Calculated properties

Au2Al2S3Te in C2 / HSE / calculated band gap: 2.3 eV